DFT results

WC run on La4Pt2CuAg5 [Fmm2] (remark: doubtful: it includes the strain energy of another functional's geometry) finished: energy of mixing from La2PtCu3 and La2PtAg3 in the Pmm2 structure = 19.29 meV/atom